{"compound": "α-cristobalite SiO2(101) with a single-silanol density of 4.9 nm⁻²", "system": "band of the O-H stretch of weakly hydrogen-bonded OH bonded to Si (the higher in wavenumber of 2 such; one mode per cell) at the reacting site after the step O-SiMe3* + BCl3 → O-BCl2* + SiMe3Cl (earlier: SiMe3(NMe2) binds at O-H and loses NMe2 as HNMe2), 1.6 nm² cell", "method": "DFT-PBEsol", "remark": "such values missed their lab check in r2SCAN+rVV10; the product may have lower forms", "ω_harm [cm-1]": 3643}